Calculated properties

When a wurtzite Al₀.₆₇Sc₀.₃₃N(0001) film sandwiched between Ta-terminated TaN(111) electrodes under short-circuit conditions (single-domain film 8 cation planes thick, atomically sharp contacts, less abundant cation ordered in zigzag chains, rock-salt TaN strained to match the film, interface at the tail of the polarization vector) is calculated with r2SCAN+rVV10 (remark: not checked against measurements; the electrode is strained by up to 5.4%), the areal number density of film N to electrode Ta contacts is 10.9 per nm², the minimum N(film)–Ta(electrode) interatomic distance d_min is 2.03 Å, the mean interfacial bond length between film N and electrode Ta is 2.09 Å, the areal number density of film Al to electrode Ta contacts is 21.7 per nm², the minimum Al(film)–Ta(electrode) interatomic distance d_min is 3.04 Å and the mean interfacial bond length between film Al and electrode Ta is 3.18 Å.
We ran r2SCAN+rVV10 on a wurtzite Al₀.₇₅Y₀.₂₅N(0001) film sandwiched between N-terminated TaN(111) electrodes under short-circuit conditions (single-domain film 8 cation planes thick, atomically sharp contacts, less abundant cation ordered in zigzag chains, rock-salt TaN strained to match the film, interface at the tail of the polarization vector) (remark: not checked against measurements; the electrode is strained by up to 7.8%; an electrode reconstructed) and found that its areal number density of film N to electrode Ta contacts is 10.7 per nm², its minimum N(film)–Ta(electrode) interatomic distance d_min is 2.04 Å, its mean interfacial bond length between film N and electrode Ta is 2.12 Å, its areal number density of film Y to electrode N contacts is 2.7 per nm², its minimum Y(film)–N(electrode) interatomic distance d_min is 2.36 Å and its mean interfacial bond length between film Y and electrode N is 2.36 Å.